r²SCAN ΔSCF gives the S_O-O_i complex in monoclinic HfO2 (charge -2, on the O site with 3 Hf at 2.04 to 2.14 Å, atom: Hf with 6 O at 2.11 to 2.19 Å and 1 S at 2.42 Å, 2.3 Å from the defect) (remark: such values missed their lab check, which had only other elements; the frozen core may make Hf's shifts 10 to 20% too large) a core-level Hf 4f binding-energy shift (relative to the perfect crystal) of -0.53 eV, an initial-state part of the Hf 4f shift (relative to the perfect crystal) of -0.34 eV and a final-state (screening) part of the Hf 4f shift (relative to the perfect crystal) of -0.19 eV.
PBEsol ΔSCF on HSE06 geometries predicts that a Hf atom (bonded to 6 O at 1.96 to 2.16 Å; 6.0 Å into the amorphous HfO2 from the interface) in a stack of amorphous InGaZn4O7 with an amorphous HfO2 overlayer (remark: atoms' shifts narrowly missed their lab check; one small model of the interface; the frozen core made Hf's shifts 21% too large in test molecules) has a core-level Hf 4f binding-energy shift (relative to the mean line inside the amorphous HfO2) of -0.59 eV, an initial-state part of the Hf 4f shift (relative to the mean line inside the amorphous HfO2) of -0.68 eV and a final-state (screening) part of the Hf 4f shift (relative to the mean line inside the amorphous HfO2) of 0.09 eV.
r²SCAN ΔSCF predicts that the Hf_In-V_In complex in bixbyite In2O3 in #206 (charge -2, on the In site with 6 O at 2.18 Å and the In site with 6 O at 2.13 to 2.23 Å, atom: Hf with 6 O at 1.97 to 2.24 Å, part of the defect) (remark: such values missed their lab check, which had only other elements; the frozen core may make Hf's shifts 10 to 20% too large) has a core-level Hf 4f binding-energy shift (relative to Hf on In's site at charge +1) of -1.34 eV, an initial-state part of the Hf 4f shift (relative to Hf on In's site at charge +1) of -1.37 eV and a final-state (screening) part of the Hf 4f shift (relative to Hf on In's site at charge +1) of 0.03 eV.
r²SCAN ΔSCF on HSE06 geometries gives a Hf atom (bonded to 7 O at 1.95 to 2.81 Å; 1.2 Å into the orthorhombic HfO2 from the interface) in a stack of o-HfO2(100) on a-Al2O3 (remark: atoms' shifts narrowly missed their lab check; one small model of the interface; the frozen core made Hf's shifts 21% too large in test molecules) a core-level Hf 4f binding-energy shift (relative to the mean line inside the orthorhombic HfO2) of -0.14 eV.
HSE06 ΔSCF gives a Hf atom (bonded to 7 O at 1.91 to 2.48 Å; 2.2 Å from the defect's centre; 1.1 Å into the orthorhombic Hf0.5Zr0.5O2 from the interface) at an O vacancy (charge +2; 1.8 Å into the orthorhombic Hf0.5Zr0.5O2 from the interface) in a stack of orthorhombic Hf0.5Zr0.5O2(100) on amorphous SiO2 (remark: atoms' shifts narrowly missed their lab check; one small model of the interface; the alloy is an ordered stand-in; the frozen core made Hf's shifts 21% too large in test molecules) a core-level Hf 4f binding-energy shift (relative to the mean line inside the orthorhombic Hf0.5Zr0.5O2 without the defect) of 0.72 eV.
HSE06 ΔSCF predicts that a Hf atom (bonded to 7 O at 2.04 to 2.43 Å; 2.5 Å from the defect's centre; 0.7 Å into the monoclinic HfO2 from the interface) at interstitial H (charge +1; 0.4 Å into the amorphous SiO2 from the interface) in a stack of (001)-oriented monoclinic HfO2 on amorphous SiO2 (remark: atoms' shifts narrowly missed their lab check; one small model of the interface; the frozen core made Hf's shifts 21% too large in test molecules) has a core-level Hf 4f binding-energy shift (relative to the mean line inside the monoclinic HfO2 without the defect) of 0.89 eV.
LAK ΔSCF on r²SCAN geometries predicts that a Hf atom (bonded to 5 O at 2.02 to 2.19 Å, 1 F at 2.14 Å and 1 N at 2.19 Å; bonded to the added F; 2.2 Å into the amorphous HfO2 from the electrode's outer plane) at interstitial F (1.8 Å into the amorphous HfO2 from the electrode's outer plane) in a stack of HfO2/SiO2 (both amorphous) between (001)-oriented TiN electrodes with O added at an areal density of 1.7 nm⁻² (remark: atoms' shifts narrowly missed their lab check; one small model of the interface; includes a wider rearrangement of the stack; without the defect, a final state screened by an electron from the metal, up to 1 eV under the poorly screened one; a final state screened by an electron from the metal, up to 1 eV under the poorly screened one; the frozen core made Hf's shifts 21% too large in test molecules) has a core-level Hf 4f binding-energy shift (relative to the same atom without the defect) of 0.47 eV.
HSE06 ΔSCF on HSE06+D3(BJ) geometries predicts that a Hf atom (bonded to 5 O at 1.96 to 2.11 Å; 3.3 Å from the defect's centre; 2.1 Å into the amorphous HfO2 from the interface) at an O dangling bond (backed by one Hf) (charge +1; 2.4 Å into the amorphous HfO2 from the interface) in a stack of amorphous HfO2/monolayer MoS2 stack (remark: atoms' shifts narrowly missed their lab check; one small model of the interface; atoms move off their sites; the frozen core made Hf's shifts 21% too large in test molecules) has a core-level Hf 4f binding-energy shift (relative to the mean line inside the amorphous HfO2 without the defect) of -0.16 eV.
r²SCAN ΔSCF on HSE06 geometries gives a Hf atom (bonded to 6 O at 2.03 to 2.21 Å; 5.7 Å into the amorphous HfO2 from the interface) in a stack of amorphous La2O3 on amorphous HfO2 (remark: atoms' shifts narrowly missed their lab check; one small model of the interface; the frozen core made Hf's shifts 21% too large in test molecules) a core-level Hf 4f binding-energy shift (relative to the mean line inside the amorphous HfO2) of 0.01 eV.
HSE06 ΔSCF predicts that a Hf atom (bonded to 7 O at 2.00 to 2.41 Å; 0.5 Å into the amorphous SiO2 from the SiO2/HfO2 interface nearest the channel's upper face) in a stack of HfO2/SiO2 on Si(001) (model 2) (remark: atoms' shifts narrowly missed their lab check; one small model of the interface; a final state kept from drawing electrons into an empty level; the frozen core made Hf's shifts 21% too large in test molecules; includes this model's interface dipole) has a core-level Hf 4f binding-energy shift (relative to the mean line inside the amorphous HfO2) of 1.09 eV.
r²SCAN ΔSCF gives a Hf atom (bonded to 6 O at 2.05 to 2.20 Å and 1 Mo at 3.52 Å; 2.7 Å into the monoclinic HfO2(010) from the electrode's outer plane) in a stack of metal-insulator-metal stack (monoclinic HfO2(010), Mo(110) electrodes, O excess of 5.6 atoms/nm²) (remark: atoms' shifts narrowly missed their lab check; one small model of the interface; a final state screened by an electron from the metal, up to 1 eV under the poorly screened one; the shift's zero is unsure by a few tenths of an eV; the frozen core made Hf's shifts 21% too large in test molecules) a core-level Hf 4f binding-energy shift (relative to the mean line 3 to 5.5 Å from the metal in the monoclinic HfO2(010)) of -0.49 eV.
r²SCAN ΔSCF predicts that the Si_Hf-V_O complex in hafnium zirconium oxide HfZrO4 in #7 (polar orthorhombic phase, Hf and Zr in alternate (001) planes, charge 0, on the O site with 2 Hf at 2.04 to 2.13 Å and 1 Zr at 2.17 Å, atom: Hf with 6 O at 2.01 to 2.26 Å and 1 Si at 2.92 Å, 2.2 Å from the defect) (remark: such values missed their lab check, which had only other elements; the frozen core may make Hf's shifts 10 to 20% too large) has a core-level Hf 4f binding-energy shift (relative to the perfect crystal) of 0.00 eV, an initial-state part of the Hf 4f shift (relative to the perfect crystal) of 0.15 eV and a final-state (screening) part of the Hf 4f shift (relative to the perfect crystal) of -0.15 eV.